Computed values

Na5MgSnSb (R3m)
functional: r2SCAN+rVV10
density: 3.18 g/cc
energy above the lowest-energy combination of other phases: 29 meV/atom
energy of cohesion: 2.11 eV per atom